First-principles data

Task: estimate the DFT-HSE06 result for CsInSi7Te12 [No. 1].
Answer: ΔHf -0.25 eV per atom

Task: estimate the DFT-r2SCAN result for PbThMo10Re2Se6S10 [P-1].
Answer: ρ 7.26 g/cm³ and energy relative to the most stable decomposition products 23 meV atom⁻¹